With MACE-MPA-0 (machine-learned potential), we obtain for Sn$_2$Si$_7$Ge (Cm) an atomic volume of 23.3 Å³ per atom. Calculations on FeCoPt(1 0 0) (Imm2) (6.6 Å thick layer) with RPBE yield a net spin moment of 1.69 μB/atom. With PW91, we obtain for K$_4$IrO$_4$(1 0 0) (I4/m) (7.8 Å thick layer) a maximum local spin moment of 1.553 Bohr magnetons. With PBEsol, we obtain for a 2D slab of Ge$_2$IBr$_3$ a mean nearest-neighbour distance of 2.825 Å, a thickness between the outermost atoms of 3.713 Å, a cell parameter a of 8.045 Å, an average bond length from I to its 3 closest atoms of 2.973 Å and an average bond length from Br to its 3 closest atoms of 2.799 Å. Calculations on In incorporated on the Sn sublattice in 2H-SnS$_2$ (sublattice concentration 1/9) with SevenNet-0+D3(BJ) (machine-learned potential) yield a substitution energy E$_{sub}$ of 0.16 eV. Calculations on TaTi$_3$ (Fm$\bar{3}$m) with LDA (remark: doubtful) yield an atomic volume of 16.1 Å³ per atom. With PBE, we obtain for a neutral Fe vacancy in orthorhombic FeS$_2$ (24-atom supercell, S-rich conditions) a defect formation energy of 1.26 eV. Calculations on HfMoN$_2$(11$\bar{2}$0) (P$\bar{6}$m2) (8.8 Å thick layer) with PBEsol yield a vacuum work function of 4.07 eV. With SevenNet-0 (machine-learned potential), we obtain for NbMo$_2$(0 1 0) (Fmmm) (11.3 Å thick layer) an E$_{surf}$ of 2.27 J m⁻². Calculations on NiSnAs$_2$ (R3m) with PBE yield a cell parameter a of 3.984 Å, a c-axis lattice parameter of 20.47 Å, a crystal density of 5.793 g/cm³, a mean nearest-neighbour distance of 2.411 Å and a min. internuclear distance of 2.317 Å. With PBEsol, we obtain for Ge2Si3 (C2/m) an atomic volume of 21.2 Å³ per atom. With GFN1-xTB (tight binding), we obtain for B$_6$P$_5$As (Cm) a Hill-averaged shear modulus G$_H$ of 133.8 GPa, an aggregate Young's modulus Y (VRH) of 314.3 GPa, a ν (Hill average) of 0.174 and a hardness (Vickers, empirical estimate) of 20.21 GPa. Calculations on the (110) surface of LiRuGa2 (Fm-3m) (10.7 Å film) with MACE-MPA-0 (machine-learned potential) yield an E$_{surf}$ of 0.89 J m⁻². With PBEsol, we obtain for InAlO$_3$ (P6$_3$/mmc) a cell parameter a of 3.256 Å, a c-axis lattice parameter of 11.91 Å, a crystal density of 5.767 g/cm³, a mean nearest-neighbour distance of 1.940 Å and a min. internuclear distance of 1.880 Å. With PBE, we obtain for SrPbTiSnO$_6$ (F$\bar{4}$3m) (remark: doubtful: the cell and its end members may not have kept one structure) a mixing energy relative to Pb$_2$TiSnO$_6$ and Sr$_2$TiSnO$_6$ in the Fm$\bar{3}$m structure of -1.325 meV per atom. With optB86b-vdW, we obtain for TaNb$_3$O$_8$ (Pmmm) (remark: doubtful: it includes the strain energy of another functional's geometry) an enthalpy of formation of -2.67 eV per atom. Calculations on Na$_3$AgO$_2$ (R$\bar{3}$c) with PBE yield an enthalpy of formation of -0.95 eV per atom. Calculations on zinc-blende SiC(1 1 0) (H-terminated 13.9 Å slab) with PBE yield a surface formation energy with respect to the bulk and H$_2$ molecules of -0.104 J m⁻². With PBEsol, we obtain for NbBSi$_2$(11$\bar{2}$0) (R3m) (7.8 Å thick layer) a vacuum work function of 4.39 eV. With HSE06, we obtain for ScAlN$_2$(10$\bar{1}$0) (R$\bar{3}$m) (3.5 Å thick layer) an ionization potential (IP) of 4.84 eV. Calculations on Zn incorporated on the Cd sublattice in CdS (P$\bar{3}$m1) (sublattice concentration 1/18) with PBE yield a cell parameter a of 3.861 Å, a c-axis lattice parameter of 6.435 Å, an average distance from the dopant site to its 6 nearest neighbors of 2.661 Å and a volume change per atom of -1.051 %. With PBEsol, we obtain for the (010) surface of MgLa2TiO6 (P21/c) (5.6 Å film) a mean nearest-neighbour distance of 1.990 Å, an extent of the slab's atomic coordinates along the surface normal of 4.758 Å and a min. internuclear distance of 1.825 Å. Calculations on LaPdGa$_3$(1 0 0) (I$\bar{4}$m2) (8.5 Å thick layer) with LDA (remark: doubtful) yield an extent of the slab's atomic coordinates along the surface normal of 7.041 Å and a min. internuclear distance of 2.445 Å. Calculations on AlInB$_4$N$_3$P$_3$ (Cm) with PET-OMat-S (machine-learned potential) yield an incompressibility of 154 GPa. With PBEsol, we obtain for LiCoOSe(11$\bar{2}$0) (R3m) (4.7 Å thick layer) an EA of 4.32 eV. With r2SCAN, we obtain for SrB$_6$(1 1 0) (Pm$\bar{3}$m) (5.9 Å thick layer) an E$_{surf}$ of 2.94 J m⁻². With PBEsol, we obtain for the (11-20) surface of MnHgSeTe (P3m1) (4.4 Å film) (remark: not the ground state) a maximum local spin moment of 4.152 Bohr magnetons. With HSE06, we obtain for a neutral Se-on-S antisite in Al2SeS (Pmn21) (32-atom cell) a calculated largest gap near E$_F$ of 2.510 eV and a calculated E$_{gap}$ (HOMO-LUMO) of 2.510 eV. Calculations on TlGaSeTe (P4/mbm) with PBE yield an atomic volume of 30.0 Å³ per atom. Calculations on In$_2$AlAs$_3$ (Cmc2$_1$) with PBE yield an enthalpy of formation of -0.30 eV per atom. Calculations on a neutral N vacancy (site 8 of 8) in Mg$_4$ZrSnSi$_2$N$_8$ (P1) (32-atom cell, chemical potentials of the pure elements) with WC (remark: doubtful: it includes the strain energy of another functional's geometry) yield a defect formation energy of 5.40 eV. With SevenNet-l3i5 (machine-learned potential), we obtain for Ge$_{18}$SnC$_5$ (P31m) (remark: doubtful: it relaxed to a cell whose proportions differ from the given one's by over 8%) a highest zone-center phonon frequency of the computed cell of 581.0 1/cm.